| crystal | space group | case | method | D(E) averaged from about 0.2 eV below to about 0.2 eV above EF [states/eV per atom] | energy difference ΔE with respect to the unstrained lattice [meV atom⁻¹] | uniaxial normal stress (compression negative) [GPa] |
|---|---|---|---|---|---|---|
| PdPtSi₂ | Pmc2₁, #26 | +2% uniaxial deformation along [001] | PBEsol | 0.245 | 3.474 | 3.679 |